Relaxed structures from a DFT study of interstitial O near the interface of amorphous HfO2 on amorphous InGa3Zn2O8

They can include metastable forms and reference structures, such as a clean host or a free molecule. Learned potentials proposed many of the starting structures, and made any amorphous part.

A periodic cell (Ga30Hf40In10O161Zn20, charge +2), relaxed in r2SCAN:
261
Lattice="11 0 0 0 11 0 0 0 25.96" pbc="T T T"
Ga 0.845 4.698 0.326
Ga 1.792 9.249 0.495
O 1.257 1.459 0.61
O 4.261 0.071 0.671
O 4.554 5.743 0.736
O 0.625 7.876 0.751
In 9.201 2.589 0.916
O 3.486 8.479 0.882
Zn 4.779 1.964 0.974
O 10.273 5.727 1.059
O 7.597 9.909 1.341
O 0.432 2.139 1.699
O 1.909 5.551 1.721
O 7.211 5.841 1.706
Zn 7.191 0.767 1.762
Zn 7.079 7.918 1.768
In 9.7 9.848 1.8
O 0.853 3.437 1.943
O 0.933 10.243 1.855
O 6.282 2.589 2.146
Zn 5.749 4.577 2.108
Ga 4.518 9.797 2.053
Ga 2.061 0.768 2.313
Ga 0.567 6.744 2.281
O 9.061 7.783 2.261
O 9.201 0.892 2.393
O 3.354 2.124 2.368
In 3.525 6.777 2.43
Ga 8.925 5.559 2.544
O 8.879 3.699 2.616
Zn 2.647 3.883 2.856
O 5.219 8.151 2.881
O 5.774 0.012 3.093
O 1.752 7.854 3.176
O 3.167 10.408 3.196
O 4.35 4.96 3.42
Zn 7.546 2.837 3.698
O 10.613 6.025 3.724
Ga 1.33 9.575 3.723
Zn 4.369 1.166 3.835
O 10.321 9.651 3.944
O 1.186 0.743 4.039
In 10.12 0.943 4.349
O 8.153 6.025 4.26
In 9.15 7.884 4.426
Ga 6.87 10.607 4.519
O 2.078 4.468 4.651
Ga 5.509 7.875 4.726
O 7.183 8.836 4.691
Ga 0.295 4.725 4.823
O 8.078 1.012 4.937
O 3.566 7.019 4.873
O 10.442 3.03 4.98
O 6.579 3.554 5.151
Ga 3.711 5.19 5.217
O 3.693 1.9 5.399
Ga 7.263 5.167 5.578
O 1.669 9.419 5.579
O 5.913 6.406 5.754
O 5.962 0.24 5.991
In 1.904 1.036 6.023
Ga 2.812 8.121 6.131
Zn 5.041 2.897 6.297
O 4.638 8.738 6.349
O 10.736 0.301 6.442
O 9.775 7.891 6.419
Zn -0.001 9.346 6.644
O 0.002 4.974 6.697
Ga 7.537 1.134 6.793
Ga 10.526 3.182 6.819
O 4.149 4.577 6.9
Ga 4.813 10.417 7.131
O 8.149 5.183 7.234
Zn 5.57 7.226 7.439
O 3.087 10.957 7.434
O 1.02 2.325 7.455
O 6.369 2.327 7.601
O 9.109 2.297 7.599
Ga 8.923 6.834 7.651
O 2.036 7.504 7.672
O 8.357 10.764 7.822
Zn 0.878 5.929 8.109
Ga 10.029 0.586 8.221
O 7.337 7.729 8.182
O 0.425 9.951 8.641
In 7.722 3.635 8.7
O 5.791 10.443 8.655
Ga 4.21 4.694 8.829
O 4.519 6.684 8.937
Ga 7.443 9.479 8.886
O 10.19 6.613 8.992
Ga 2.265 10.376 8.969
Zn 1.854 2.661 9.071
Zn 5.531 1.524 9.21
O 3.832 2.876 9.157
Ga 2.789 7.393 9.44
O 6.046 4.678 9.545
O 2.31 5.478 9.529
O 3.452 9.161 9.672
O 2.066 0.802 10.053
O 9.964 0.973 10.064
O 7.223 2.063 10.1
Ga 10.799 8.953 10.12
O 8.993 9.247 10.093
In 6.302 6.665 10.245
O 8.87 4.141 10.472
O 6.459 8.859 10.497
Ga 9.585 5.859 10.597
O 1.236 7.845 10.556
Ga 4.884 9.895 10.74
O 4.931 0.721 10.842
O 1.097 3.162 10.758
Ga 8.354 0.948 11.028
O 8.186 6.864 11.102
Zn 0.589 0.638 11.225
In 3.438 2.042 11.252
Ga 1.811 4.838 11.382
Zn 7.223 3.473 11.588
O 3.543 4.105 11.602
O 10.971 5.374 11.673
Ga 8 8.775 11.693
O 5.077 6.74 11.908
O 0.186 9.729 11.867
In 10.257 3.182 12.035
O 7.831 10.646 12.21
O 8.339 2.103 12.528
Ga 4.702 5.113 12.535
Ga 1.149 8.088 12.499
O 4.564 9.428 12.46
O 2.107 6.391 12.781
O 2.842 1.011 12.949
O 10.996 1.368 12.906
O 6.166 4.11 12.966
O 1.313 3.818 13.318
Zn 5.714 8.095 13.255
O 10.584 7.492 13.385
O 7.614 8.196 13.364
Zn 10.347 10.457 13.469
Zn 3.451 10.267 13.67
O 9.702 4.238 13.787
Hf 0.223 5.592 13.847
Hf 7.43 0.821 14.104
Hf 1.63 2.067 14.11
O 2.123 8.664 14.059
O 4.244 5.267 14.36
Zn 8.931 7.502 14.57
O 5.754 2.027 14.712
Hf 3.166 6.965 14.709
O 8.896 10.67 14.769
O 4.906 7.964 15.003
Hf 5.648 4.011 15.054
O 0.453 10.704 15.077
O 8.512 2.147 15.328
O 1.624 5.728 15.336
O 6.108 10.619 15.29
O 3.115 2.564 15.494
O 7.249 5.065 15.571
O 10.03 5.993 15.589
O 3.255 10.644 15.555
O 0.522 2.097 15.8
Hf 9.069 4.136 15.768
Hf 9.956 0.839 16.117
Hf 4.612 1.002 16.119
O 7.92 7.903 16.17
Hf 1.546 9.46 16.166
Hf 6.145 8.875 16.462
O 2.685 7.678 16.609
O 10.971 8.112 16.723
O 5.375 3.927 17.041
O 10.928 4.105 16.991
Hf 0.659 6.21 17.067
Hf 1.843 2.992 17.173
O 10.074 10.384 17.532
O 5.935 1.19 17.636
O 5.444 7.181 17.566
O 8.407 4.269 17.685
Hf 6.811 5.628 17.801
Hf 9.113 8.491 17.754
O 3.472 1.844 17.887
O 9.507 1.824 17.894
O 7.462 9.689 17.944
O 2.11 10.091 17.919
O 2.154 4.836 18.007
O 4.91 9.707 17.971
Hf 3.655 8.074 18.444
O 1.024 1.821 18.618
O 8.211 6.833 18.674
Hf 5.259 2.834 18.804
Hf 10.027 3.641 18.851
O 10.724 5.748 18.879
O 1.626 7.501 18.991
Hf 6.367 10.917 19.242
Hf 10.015 0.412 19.277
Hf 2.623 0.493 19.322
O 6.03 4.771 19.416
O 10.108 8.415 19.558
O 3.81 6.464 19.701
O 6.889 2.084 19.807
Hf 1.758 5.617 19.922
O 4.588 0.919 20.009
O 3.199 9.397 20.122
O 8.807 4.509 20.21
O 0.723 10.784 20.194
O 8.32 10.788 20.159
O 0.675 3.909 20.324
O 4.129 3.433 20.404
Hf 9.447 6.465 20.418
O 9.771 2.093 20.494
Hf 0.94 8.755 20.521
O 6.104 9.71 20.974
O 2.315 1.592 21.151
Hf 4.729 5.3 21.162
Hf 7.651 3.216 21.273
O 0.385 6.763 21.265
O 8.032 7.629 21.313
Hf 0.515 2.3 21.496
O 2.629 5.555 21.754
Hf 8.069 9.57 21.808
Hf 4.185 1.978 21.945
Hf 4.317 8.998 21.866
O 10.247 9.428 21.934
O 6.632 4.847 21.969
O 5.283 7.14 22.049
O 2.231 8.389 22.191
O 9.15 5.622 22.441
O 6.201 2.079 22.472
O 4.143 10.925 22.502
O 4.241 3.942 22.873
Hf 7.243 6.601 22.923
O 8.622 2.824 23.028
O 0.475 3.482 23.112
Hf 1.578 6.695 23.083
O 0.37 0.92 23.258
O 7.253 8.612 23.531
O 8.645 10.708 23.493
Hf 10.623 10.102 23.727
Hf 9.637 4.378 23.936
O 3.171 1.721 23.985
O 0.247 8.125 23.989
O 4.24 8.916 24.027
Hf 7.019 2.123 24.351
O 3.108 6.344 24.381
O 5.807 5.899 24.456
Hf 3.899 10.853 24.526
O 6.005 0.245 24.61
Hf 1.292 2.203 24.575
O 0.278 5.698 24.611
Hf 4.114 4.472 24.734
O 8.523 6.324 24.721
O 1.846 10.342 24.987
Hf 7.465 9.925 25.148
O 8.087 3.751 25.306
Hf 4.644 7.42 25.321
O 5.414 2.99 25.375
O 2.308 3.848 25.407
Hf 10.159 7.287 25.45
O 10.668 3.252 25.516
O 9.576 9.362 25.549
O 8.074 1.098 25.824
Zn 7.149 5.39 25.815
O 6.299 8.329 25.946

A periodic cell (Ga30Hf40In10O161Zn20, charge +2), relaxed in r2SCAN:
261
Lattice="11 0 0 0 11 0 0 0 25.96" pbc="T T T"
Ga 0.915 4.861 0.172
O 0.651 1.432 0.464
Ga 1.83 9.241 0.473
O 4.268 0.036 0.674
O 0.685 7.84 0.718
In 9.48 2.425 0.825
O 4.521 5.737 0.755
O 3.507 8.45 0.881
Zn 4.735 1.927 0.985
O 10.267 5.806 1.049
O 7.633 9.947 1.361
Zn 7.2 0.812 1.727
O 7.202 5.806 1.684
O 1.831 5.369 1.768
Zn 7.064 7.929 1.77
In 9.724 9.851 1.812
O 1.007 10.239 1.846
Ga 1.5 1.089 2.065
O 6.25 2.611 2.14
Zn 5.718 4.58 2.079
Ga 4.506 9.762 2.065
O 3.127 2.072 2.225
O 10.893 3.613 2.234
Ga 0.552 6.706 2.281
O 9.013 7.773 2.267
O 9.329 0.932 2.393
In 3.501 6.749 2.423
O 8.83 3.691 2.523
Ga 8.909 5.622 2.523
O 5.265 8.084 2.847
O 0.744 2.874 2.861
O 5.748 0.053 3.032
Zn 2.674 3.838 2.967
O 1.748 7.813 3.142
O 4.323 4.919 3.431
O 3.298 10.178 3.399
Zn 4.063 0.975 3.742
Zn 7.531 2.784 3.677
O 10.578 6.041 3.745
Ga 1.47 9.61 3.68
O 10.305 9.643 3.921
O 1.178 0.671 3.993
O 8.119 6.04 4.244
In 10.103 0.87 4.415
In 9.114 7.913 4.43
Ga 6.778 10.629 4.484
O 2.06 4.562 4.702
Ga 5.492 7.87 4.707
O 7.14 8.867 4.709
O 3.577 7.038 4.847
O 8.038 1.005 4.907
Ga 0.264 4.756 4.871
O 10.358 3.056 5.01
O 6.599 3.543 5.13
Ga 3.732 5.222 5.249
O 3.621 1.952 5.277
Ga 7.256 5.164 5.568
O 1.635 9.387 5.567
O 5.881 6.382 5.737
O 5.903 0.264 5.977
In 1.887 1.05 6.004
Ga 2.808 8.126 6.117
Zn 5.031 2.846 6.203
O 9.747 7.888 6.419
O 4.632 8.72 6.37
O 10.738 0.29 6.457
Zn 0.001 9.314 6.639
O 10.954 4.986 6.74
Ga 7.497 1.122 6.778
Ga 10.488 3.185 6.842
O 4.167 4.535 6.895
Ga 4.795 10.402 7.132
O 8.133 5.181 7.232
O 1.023 2.361 7.418
Zn 5.567 7.214 7.428
O 3.068 10.966 7.41
O 6.334 2.327 7.577
O 9.081 2.271 7.602
Ga 8.915 6.827 7.657
O 2.044 7.484 7.659
O 8.329 10.74 7.784
Zn 0.875 5.927 8.128
Ga 9.986 0.553 8.221
O 7.324 7.714 8.182
O 0.404 9.913 8.631
O 5.783 10.45 8.649
In 7.697 3.622 8.684
Ga 4.211 4.669 8.819
O 4.519 6.66 8.928
Ga 7.425 9.466 8.878
Ga 2.243 10.358 8.943
O 10.188 6.663 9.014
Zn 1.835 2.644 9.054
Zn 5.496 1.535 9.203
O 3.813 2.861 9.161
Ga 2.798 7.38 9.428
O 2.308 5.465 9.526
O 6.038 4.659 9.56
O 3.452 9.157 9.636
O 2.03 0.782 10.026
O 9.935 0.959 10.049
O 7.199 2.053 10.085
Ga 10.778 8.883 10.094
O 8.977 9.248 10.081
In 6.29 6.654 10.247
O 8.869 4.134 10.445
O 6.444 8.851 10.488
Ga 9.575 5.85 10.602
O 1.254 7.83 10.554
Ga 4.87 9.894 10.725
O 4.895 0.719 10.831
O 1.105 3.147 10.751
Ga 8.332 0.946 11.025
O 8.176 6.859 11.098
Zn 0.556 0.586 11.196
In 3.387 2.026 11.254
Ga 1.812 4.824 11.375
Zn 7.208 3.474 11.564
O 3.538 4.087 11.613
O 10.968 5.356 11.668
Ga 7.988 8.779 11.685
O 5.058 6.731 11.905
O 0.156 9.688 11.855
In 10.251 3.177 12.033
O 7.801 10.647 12.204
O 4.555 9.413 12.443
O 8.322 2.108 12.515
Ga 4.692 5.102 12.542
Ga 1.145 8.067 12.495
O 2.107 6.366 12.785
O 2.804 0.971 12.938
O 10.961 1.342 12.863
O 6.189 4.138 12.957
Zn 5.711 8.087 13.242
O 1.294 3.773 13.317
O 10.586 7.462 13.383
O 7.614 8.191 13.358
Zn 10.359 10.441 13.469
Zn 3.451 10.252 13.662
O 9.701 4.231 13.795
Hf 0.237 5.567 13.853
Hf 7.423 0.819 14.102
Hf 1.573 2.005 14.111
O 2.116 8.652 14.054
O 4.266 5.26 14.376
Zn 8.929 7.471 14.56
O 5.739 2.039 14.7
Hf 3.175 6.96 14.712
O 8.915 10.678 14.756
Hf 5.71 4.03 15.043
O 4.915 7.964 14.995
O 0.512 10.788 15.056
O 8.481 2.148 15.333
O 1.642 5.713 15.344
O 6.12 10.627 15.279
O 3.054 2.499 15.491
O 7.302 5.079 15.578
O 10.054 5.986 15.595
O 3.29 10.61 15.552
O 0.432 2.183 15.777
Hf 9.113 4.119 15.791
Hf 9.946 0.857 16.116
Hf 4.603 1.013 16.11
O 7.937 7.914 16.162
Hf 1.554 9.479 16.162
Hf 6.159 8.883 16.451
O 2.691 7.69 16.603
O 10.983 8.127 16.705
O 5.395 3.94 17.026
O 10.947 4.138 17.029
Hf 0.681 6.228 17.073
Hf 1.832 3.011 17.157
O 10.114 10.398 17.519
O 5.933 1.201 17.623
O 5.464 7.188 17.557
O 8.428 4.279 17.7
Hf 9.129 8.51 17.744
Hf 6.837 5.637 17.798
O 9.508 1.841 17.894
O 3.481 1.877 17.888
O 7.485 9.714 17.923
O 2.132 10.108 17.908
O 2.178 4.847 18.009
O 4.936 9.71 17.968
Hf 3.676 8.083 18.437
O 1.029 1.823 18.585
O 8.233 6.852 18.668
Hf 5.265 2.847 18.795
Hf 10.047 3.655 18.876
O 10.748 5.769 18.895
O 1.646 7.514 18.981
Hf 6.384 10.935 19.232
Hf 10.04 0.429 19.271
Hf 2.639 0.516 19.316
O 6.056 4.777 19.416
O 10.129 8.44 19.549
O 3.834 6.477 19.697
O 6.898 2.091 19.794
Hf 1.776 5.628 19.921
O 4.599 0.934 20.006
O 3.224 9.41 20.109
O 8.339 10.806 20.145
O 8.828 4.528 20.229
O 0.751 10.798 20.179
O 0.703 3.919 20.33
O 4.155 3.448 20.413
Hf 9.465 6.498 20.419
O 9.809 2.103 20.49
Hf 0.966 8.778 20.507
O 6.126 9.739 20.972
O 2.328 1.613 21.147
Hf 4.743 5.317 21.163
Hf 7.636 3.239 21.26
O 0.411 6.796 21.264
O 8.037 7.666 21.299
Hf 0.53 2.319 21.53
O 2.653 5.586 21.753
Hf 8.097 9.602 21.807
Hf 4.348 9.025 21.858
O 10.26 9.481 21.923
Hf 4.188 1.991 21.957
O 6.641 4.871 21.977
O 5.303 7.16 22.054
O 2.258 8.44 22.185
O 9.164 5.691 22.429
O 6.209 2.102 22.479
O 4.164 10.944 22.51
O 4.242 3.947 22.881
Hf 7.264 6.632 22.919
O 8.637 2.848 22.991
O 0.457 3.497 23.133
Hf 1.613 6.752 23.066
O 0.393 0.945 23.261
O 7.296 8.629 23.539
O 8.66 10.737 23.505
Hf 10.644 10.14 23.729
Hf 9.641 4.399 23.9
O 3.158 1.715 24.032
O 0.242 8.172 23.957
O 4.288 8.914 24.018
Hf 7.044 2.134 24.356
O 3.117 6.341 24.399
O 5.828 5.892 24.482
Hf 3.9 10.854 24.535
O 6.028 0.261 24.631
O 0.321 5.789 24.555
Hf 1.266 2.185 24.665
Hf 4.136 4.463 24.744
O 8.545 6.323 24.721
O 1.892 10.281 24.942
Hf 7.483 9.946 25.159
O 8.133 3.711 25.283
Hf 4.672 7.425 25.315
O 5.427 2.985 25.396
Hf 10.161 7.34 25.427
O 10.713 3.503 25.508
O 2.346 3.819 25.467
O 9.603 9.385 25.57
O 8.116 1.094 25.828
Zn 7.204 5.332 25.8
O 6.322 8.346 25.952

A periodic cell (Ga30Hf40In10O161Zn20, charge +1, net moment 1 μB), relaxed in r2SCAN:
261
Lattice="11 0 0 0 11 0 0 0 25.96" pbc="T T T"
O 6.207 8.422 0.037
Ga 0.889 4.844 0.169
O 0.641 1.318 0.381
Ga 1.806 9.394 0.541
O 4.209 10.954 0.636
Zn 4.536 1.862 0.762
O 4.481 5.827 0.815
O 10.287 5.865 0.926
O 0.412 8.182 0.857
O 3.402 8.46 0.929
In 9.785 2.433 1.115
O 7.81 9.838 1.282
Zn 7.456 0.648 1.69
O 1.805 5.535 1.671
O 7.214 5.872 1.695
Zn 7.094 7.974 1.774
In 9.893 9.736 1.798
O 1.112 10.392 1.968
Ga 1.41 1.289 2.135
O 5.752 2.921 2.138
Ga 4.494 9.761 2.075
O 3.158 2.019 2.169
Zn 5.627 4.971 2.246
Ga 0.481 6.804 2.246
O 6.932 2.418 2.445
O 0.633 3.027 2.379
O 9.039 7.739 2.38
O 9.434 0.809 2.483
Ga 8.923 5.688 2.541
In 3.394 6.813 2.544
O 9.11 3.81 2.619
Zn 2.59 3.835 2.722
O 5.791 0.065 2.905
O 5.223 8.07 2.881
O 1.674 7.892 3.141
O 4.125 4.92 3.446
O 3.391 10.143 3.514
O 10.614 5.869 3.598
Zn 4.036 0.995 3.693
Ga 0.083 4.085 3.831
Ga 1.541 9.672 3.765
O 10.363 9.596 3.971
O 1.208 0.773 4.095
Zn 8.175 2.981 4.123
O 8.164 6.061 4.311
Ga 6.764 10.716 4.419
In 10.138 0.676 4.54
In 9.101 7.938 4.522
O 1.801 4.17 4.61
Ga 5.51 7.983 4.724
O 7.151 8.952 4.655
O 3.324 6.85 4.929
O 8.078 0.98 4.971
O 10.102 2.999 5.018
O 6.642 3.616 5.05
O 3.726 2.004 5.237
Ga 3.325 5.025 5.226
Ga 7.161 5.257 5.582
O 1.628 9.343 5.622
O 5.848 6.5 5.705
O 5.876 0.257 5.932
In 1.947 1.311 6.026
Zn 5.114 2.937 6.131
Ga 2.736 8.025 6.161
O 4.561 8.718 6.308
O 9.736 7.924 6.49
O 10.843 0.341 6.577
Zn 0.044 9.312 6.74
Ga 7.445 1.066 6.803
Ga 10.425 3.422 6.809
O 4.074 4.518 6.845
Ga 4.739 10.406 7.083
O 1.054 2.705 7.292
O 7.912 5.21 7.286
O 10.513 5.169 7.294
O 3.042 0.054 7.396
Zn 5.616 7.259 7.426
O 6.319 2.325 7.553
O 9.096 2.323 7.584
Ga 9.098 6.634 7.644
O 1.999 7.467 7.747
O 8.34 10.74 7.783
Ga 9.939 0.636 8.227
O 7.383 7.657 8.22
Zn 0.897 5.9 8.308
O 5.799 10.431 8.563
In 7.68 3.608 8.679
O 0.388 9.843 8.684
Ga 4.183 4.66 8.784
O 4.523 6.661 8.884
Ga 7.437 9.423 8.857
Ga 2.203 10.356 8.899
Zn 1.743 2.673 9.021
O 3.75 2.859 9.141
Zn 5.446 1.539 9.164
O 10.189 6.913 9.227
Ga 2.837 7.399 9.47
O 5.988 4.622 9.578
O 2.353 5.466 9.6
O 3.465 9.19 9.565
O 1.93 0.793 9.965
Ga 10.71 8.709 10.037
O 9.903 1.015 10.055
O 7.162 2.042 10.074
O 8.929 9.339 10.135
In 6.305 6.641 10.186
O 8.845 4.168 10.443
O 6.402 8.843 10.471
O 1.334 7.849 10.612
Ga 9.538 5.878 10.693
Ga 4.846 9.887 10.699
O 4.825 0.705 10.767
O 1.111 3.152 10.758
Ga 8.29 0.925 11.011
Zn 0.489 0.457 11.159
In 3.304 2.002 11.203
O 8.125 6.867 11.181
Ga 1.831 4.809 11.421
Zn 7.204 3.465 11.544
O 3.534 4.031 11.675
O 10.96 5.33 11.694
Ga 7.929 8.808 11.69
O 5.057 6.693 11.86
O 0.074 9.611 11.858
In 10.252 3.142 12.015
O 7.664 10.68 12.209
O 4.497 9.368 12.404
O 8.332 2.1 12.496
Ga 4.722 5.068 12.522
Ga 1.127 8.045 12.504
O 10.964 1.296 12.833
O 2.097 6.327 12.821
O 2.793 0.94 12.918
O 6.229 4.134 12.97
Zn 5.676 8.053 13.196
O 1.282 3.73 13.327
O 10.574 7.412 13.408
O 7.577 8.245 13.384
Zn 10.352 10.407 13.467
Zn 3.436 10.226 13.643
O 9.7 4.189 13.813
Hf 0.234 5.522 13.874
Hf 7.398 0.803 14.082
Hf 1.554 1.952 14.098
O 2.094 8.62 14.066
O 4.286 5.239 14.368
Zn 8.911 7.458 14.533
O 5.714 2.021 14.696
Hf 3.166 6.919 14.707
O 8.902 10.666 14.731
Hf 5.727 4.013 15.036
O 4.906 7.938 14.971
O 0.51 10.778 15.05
O 8.457 2.129 15.332
O 6.106 10.61 15.26
O 1.65 5.663 15.364
O 3.026 2.443 15.496
O 3.279 10.579 15.535
O 7.32 5.055 15.593
O 10.063 5.944 15.619
O 0.397 2.18 15.761
Hf 9.123 4.078 15.809
Hf 9.929 0.838 16.098
Hf 4.593 0.98 16.106
O 7.939 7.858 16.161
Hf 1.548 9.453 16.151
Hf 6.159 8.857 16.411
O 2.687 7.664 16.599
O 10.981 8.099 16.705
O 5.397 3.943 17.022
O 10.952 4.109 17.058
Hf 0.677 6.198 17.077
Hf 1.822 2.978 17.152
O 5.469 7.186 17.549
O 10.114 10.373 17.496
O 5.951 1.207 17.6
O 8.431 4.267 17.728
Hf 9.128 8.482 17.736
Hf 6.844 5.63 17.787
O 9.514 1.827 17.878
O 3.492 1.859 17.888
O 4.932 9.718 17.905
O 7.488 9.694 17.881
O 2.137 10.073 17.901
O 2.181 4.813 18.013
Hf 3.679 8.079 18.419
O 1.04 1.767 18.572
O 8.232 6.839 18.689
Hf 5.279 2.836 18.783
Hf 10.045 3.64 18.898
O 10.746 5.753 18.91
O 1.649 7.499 18.983
Hf 10.069 0.412 19.242
Hf 6.402 10.924 19.19
Hf 2.674 0.481 19.309
O 6.066 4.771 19.409
O 10.128 8.421 19.542
O 3.837 6.457 19.669
O 6.915 2.093 19.791
Hf 1.779 5.607 19.913
O 4.632 0.918 19.986
O 3.26 9.411 20.083
O 8.352 10.794 20.103
O 0.767 10.78 20.188
O 0.729 3.886 20.325
O 8.86 4.52 20.291
O 4.188 3.421 20.421
Hf 9.459 6.492 20.446
O 9.847 2.073 20.457
Hf 0.962 8.758 20.496
O 6.13 9.709 20.889
O 2.374 1.573 21.138
Hf 4.751 5.307 21.14
Hf 7.62 3.227 21.28
O 0.403 6.772 21.273
O 8.047 7.659 21.332
Hf 0.566 2.261 21.505
O 2.668 5.567 21.736
Hf 4.374 9.008 21.84
Hf 8.08 9.616 21.776
O 10.245 9.443 21.918
Hf 4.229 1.976 21.968
O 6.638 4.875 21.983
O 5.29 7.144 22.014
O 2.287 8.415 22.125
O 6.237 2.112 22.515
O 9.129 5.711 22.534
O 4.254 10.93 22.506
O 8.721 2.753 22.93
O 4.24 3.933 22.89
Hf 7.216 6.655 22.949
O 0.508 3.443 23.115
Hf 1.637 6.745 23.053
O 0.419 0.922 23.223
O 7.103 8.71 23.443
O 8.627 10.753 23.456
Hf 10.653 10.133 23.709
Hf 9.699 4.307 23.829
O 3.193 1.684 24.037
O 0.36 8.194 23.955
O 4.235 8.873 23.999
Hf 7.135 2.17 24.398
O 3.088 6.313 24.417
O 0.308 5.771 24.493
O 5.766 5.939 24.505
Hf 3.921 10.805 24.519
O 6.088 0.291 24.737
Hf 1.285 2.141 24.657
Hf 4.148 4.468 24.74
O 8.394 6.737 24.779
O 1.904 10.297 24.924
O 8.033 3.951 25.002
Hf 7.49 9.873 25.087
O 5.445 2.994 25.413
Hf 10.186 7.346 25.351
Hf 4.586 7.436 25.389
O 9.593 9.413 25.423
O 10.69 3.489 25.527
O 2.353 3.791 25.486
Zn 7.227 5.482 25.792
O 8.242 1.338 25.929
